LAK on r2SCAN geometries predicts that a Zn atom (bonded to 4 O; 2.97 Å from the defect) at interstitial H (charge -1; as H on metal; nearest metals Zn at 1.7 Å, In at 1.9 Å, Zn at 2.8 Å, Zn at 3.0 Å and Zn at 3.4 Å) in In-Zn-O in the amorphous phase (In:Zn at. ratio 2:1) (remark: such values missed their lab check; a learned potential made the glass; usually not the lowest form at this charge; includes a lasting rearrangement of the glass) has a ⁶⁷Zn quadrupole coupling constant (C_Q) of 21.9 MHz.
LAK on r2SCAN geometries predicts that a Zn atom (bonded to 4 O; 3.69 Å from the defect) at an O vacancy (charge 0; the missing O was bonded to 1 In and 3 Zn; nearest metals In at 1.8 Å, Zn at 1.9 Å, Zn at 2.1 Å, Zn at 2.7 Å and Zn at 3.7 Å) in amorphous In-Ga-Zn oxide (In:Ga:Zn = 5:1:6) (remark: such values missed their lab check; a learned potential made the glass) has a ⁶⁷Zn quadrupole coupling constant (C_Q) of -22.3 MHz.
r2SCAN with semicore states gives a Zn atom (bonded to 4 O at 1.91 to 2.13 Å) in Ga-Zn-O in the amorphous phase (Ga:Zn at. ratio 2:1) (defect-free, melt-quenched sample 6) (remark: such values missed their lab check; a learned potential made the glass; the sign means little, as η is near 1) a ⁶⁷Zn quadrupole coupling constant (C_Q) of 35.0 MHz.
HSE06 on r2SCAN geometries predicts that a Zn atom (bonded to 5 O; 2.53 Å from the defect) at interstitial H (charge +1; as a hydroxyl; nearest metals Zn at 2.4 Å, Zn at 2.5 Å, Zn at 2.6 Å, Zn at 2.7 Å and In at 2.7 Å) in In-Zn-O in the amorphous phase (In:Zn at. ratio 1:2) (remark: such values missed their lab check; a learned potential made the glass) has a ⁶⁷Zn quadrupole coupling constant (C_Q) of 22.8 MHz.
HSE06 on r2SCAN geometries gives a Zn atom (bonded to 4 O; 3.36 Å from the defect) at an O vacancy (charge 0; the missing O was bonded to 3 In; nearest metals In at 1.8 Å, In at 1.9 Å, In at 2.2 Å, Zn at 3.4 Å and Zn at 3.5 Å) in In-Zn-O in the amorphous phase (In:Zn at. ratio 5:1) (remark: such values missed their lab check; a learned potential made the glass; it may ionize in a larger cell; includes a lasting rearrangement of the glass) a ⁶⁷Zn quadrupole coupling constant (C_Q) of 14.4 MHz.
HSE06 on r2SCAN geometries predicts that a Zn atom (bonded to 4 O; 3.48 Å from the defect) at an O vacancy with one H 3.6 Å away (charge -1; as H on metal; the missing O was bonded to 3 In and 1 Ga; the metals nearest to the vacant site are Zn at 1.5 Å, Ga at 1.6 Å, In at 2.5 Å, Zn at 2.8 Å and Zn at 3.5 Å) in amorphous 3:1:2 indium-gallium-zinc oxide (remark: such values missed their lab check; a learned potential made the glass; it may ionize in a larger cell; metals trap two of the electrons, and in HSE06 such forms are almost never as stable as charge +1) has a ⁶⁷Zn quadrupole coupling constant (C_Q) of 17.2 MHz.
r2SCAN gives a Zn atom (bonded to 4 O; 4.00 Å from the defect) at an O vacancy holding two H (charge +2; as one H on metal and a hydroxyl; the missing O was bonded to 4 Zn; nearest metals Zn at 1.9 Å, Zn at 2.0 Å, Zn at 2.4 Å, Zn at 2.7 Å and Zn at 3.5 Å) in amorphous Ga-Zn oxide (Ga:Zn = 1:5) (remark: such values missed their lab check; a learned potential made the glass) a ⁶⁷Zn quadrupole coupling constant (C_Q) of -21.1 MHz and a quadrupolar asymmetry parameter ηQ of 0.72.
LAK on r2SCAN geometries gives a Zn atom (neighbours O at 1.88, 1.89 and 1.89 Å; nearest metal Zn at 2.74 Å; 2.58 Å from the defect) at an O vacancy (charge +2; the missing O was bonded to 2 In and 2 Zn; nearest metals Zn at 2.0 Å, In at 2.4 Å, Zn at 2.6 Å, In at 2.9 Å and Zn at 3.3 Å) in amorphous In-Zn oxide (In:Zn = 1:5) (remark: such values missed their lab check; a learned potential made the glass) a ⁶⁷Zn quadrupole coupling constant (C_Q) of 54.7 MHz and a quadrupolar asymmetry parameter ηQ of 0.11.